r²SCAN+rVV10 run on pristine W(110), dichlorobis(cyclopentadienyl)hafnium adsorbed, 1.13 nm² periodic slab model (remark: the adsorbed molecule has a nearly broken bond) finished: closest approach of the molecule's C to any surface W atom = 2.22 Å, closest approach of the molecule's Cl to any surface W atom = 2.51 Å, closest approach of the molecule's Hf to any surface W atom = 3.09 Å, relative lengthening of the molecule's most elongated Hf-C bond upon adsorption = 23 %, net Bader charge of the adsorbed molecule = -1.36 e
rev-vdW-DF2//r²SCAN+rVV10 run on amorphous HfO2 film surface carrying 6.7 fluorine atoms per nm², etch step *HfF5 + *O + HF(g) + HF(g) → *HfF5-F + *O-H + HF(g) (HF splitting its H-F bond over HfF5 and O, with a second HF as the proton's relay), at a site where one Hf atom starts bonded to F at 1.89, F at 2.06, F at 2.09, F at 2.15, F at 2.16, O at 1.96 Å, 1.19 nm² cell (remark: not checked against measurements; one patch of a glass that a learned potential made; one site of one small amorphous model; the surface is metastable, as it has a lower form) finished: ΔEco-ads of the two molecules prior to reaction (negative means binding) = -1.28 eV, reaction energy at infinite separation of both reactants and products = -0.44 eV, reaction energy from the separated reactants to the separated products, at the best site found = -0.67 eV, energy of the adsorbed products relative to the separated reactants, before desorption = -1.31 eV